First-principles data

TiCoSi (P4/nmm), pressurized to 5 GPa | r2SCAN meta-GGA | volume strain ε_V -2.559 %